According to r2SCAN+rVV10, the reaction GeH3SiH3(g) + H* → SiH3* + GeH4(g) (exchange with a surface group; the molecule's Si atom gives one of its own H atoms to the leaving group, and takes the surface's) at a surface Si atom on hydrogen-terminated Si(110) surface (slab area 1.25 nm² per cell) has a Si-Si distance at the transition state (a bond that the reaction forms) of 3.26 Å, a Si-H distance at the transition state (a bond that the reaction forms) of 2.35 Å, a H-Ge distance at the transition state (a bond that the reaction forms) of 1.69 Å, a Si-Ge distance at the transition state (a bond that the reaction breaks) of 2.86 Å, a Si-H distance at the transition state (a bond that the reaction breaks, shorter of two) of 1.51 Å and a Si-H distance at the transition state (a bond that the reaction breaks, longer of two) of 1.66 Å.